formula; symmetry; case; functional; result
Co4PtNi3; No. 160; -; r2SCAN; "lattice constant a 2.543 Å; lattice constant c 49.13 Å"
Mn2Fe5Co; No. 160; -; PBEsol; "lattice constant a 2.417 Å; lattice constant c 47.38 Å; density 9.315 g/cm³; mean distance to the nearest neighbour 2.397 Å; shortest distance between two atoms 2.384 Å"
ordered Sc0.125Ga0.5Al0.375N; No. 8; Sn_Ga (site 4 of 4), 1 in 8; r2SCAN; "lattice constant a 11.82 Å; lattice constant b 3.220 Å; lattice constant c 11.14 Å; mean distance from the doped site to its 4 nearest neighbours 2.090 Å; change in volume per atom 3.037 %"
ordered KTa0.5Nb0.5O3; No. 8; -; r2SCAN; "lattice constant a 5.672 Å; lattice constant b 5.664 Å; lattice constant c 8.001 Å"
ordered Sc0.4In0.4Ga0.2N; No. 12; -; r2SCAN; "lattice constant a 10.63 Å; lattice constant b 3.200 Å; lattice constant c 7.790 Å; density 6.621 g/cm³; mean distance to the nearest neighbour 2.207 Å; β of the conventional cell 119.6 °"
Ti12NiAl3; No. 123; -; r2SCAN; "lattice constant a 4.005 Å; lattice constant c 16.11 Å"
Ga4Al2As5Sb; No. 1; Se_As (site 2 of 5), 1 in 10; r2SCAN; "lattice constant a 4.125 Å; lattice constant b 6.675 Å; lattice constant c 10.71 Å; mean distance from the doped site to its 4 nearest neighbours 2.599 Å; change in volume per atom 1.348 %"
Ta2NiS4; No. 164; -; rVV10; "lattice constant a 3.390 Å; lattice constant c 12.05 Å; density 7.601 g/cm³; mean distance to the nearest neighbour 2.464 Å; mean spacing of the layers 12.05 Å"
ordered Hf0.8Ti0.2C; -; film with its surfaces parallel to the (100) planes, about 7 Å thick ({310} on the underlying cubic axes); PBEsol; "lattice constant a 4.558 Å; lattice constant b 7.195 Å; mean distance to the nearest neighbour 2.149 Å; height between the outermost atoms 6.474 Å"
ordered MoTe1.5Se0.5; -; nanosheet; HSE06; "lattice constant a 3.451 Å; lattice constant b 5.970 Å; mean distance to the nearest neighbour 2.610 Å; height between the outermost atoms 3.651 Å; mean distance from Te to its 3 nearest neighbours 2.698 Å"
Fr2CoF6; Fm-3m; -; r2SCAN; lattice constant a 9.085 Å
NiCu; -; film with its surfaces parallel to the (001) planes, about 8 Å thick ({10-11} on the underlying hexagonal axes); PBEsol; "lattice constant a 2.472 Å; lattice constant b 9.103 Å; mean distance to the nearest neighbour 2.394 Å; height between the outermost atoms 6.959 Å"